First-principles data

triclinic Sn₃GeRuP₄ [P1, no. 1]
functional: LAK
remark: doubtful: it includes the strain energy of another functional's geometry
energy relative to the composition-weighted average of Ge₄RuP₄ and Sn₄RuP₄ in their P1 forms: 32.60 meV per atom